First-principles data

- Rh₂CoSn (space group I4/mmm, no. 139), (100) slab, film 4.0 angstroms in thickness: PBEsol+SOC surface energy per unit area 1.90 J m-2
- NpAsTe (space group P4/nmm), (100) surface, 6.1 Å film: PET-OMat-S (machine-learned potential) surface energy per unit area 0.89 J m-2